First-principles data

wurtzite gallium nitride, In-Fe pair (In(Ga)–Fe(Ga)), net spin 5 μB at charge 0 and 4 μB at charge -1, in a metastable form at charge -1 by r2SCAN + one-dimensional multiphonon theory with HSE06 coupling (remark: one charge would lose its carrier to a band; such values missed their lab check badly, and real capture can be far faster) -> σ_n (direct multiphonon, 300 K, q = 0) 7.6e-21 cm²
4H-silicon carbide, C-P pair (C(i)–P(C)), on the quasi-cubic site of C, net spin 1 μB at charge +2 and 0 μB at charge +1, in a metastable form at charge +1 by DD-r2SCAN + one-dimensional multiphonon theory with HSE06 coupling (remark: the pair isn't bound at some charges; such values missed their lab check badly, and real capture can be far faster) -> σ_p (direct multiphonon, 300 K, q = +1) 6.2e-20 cm²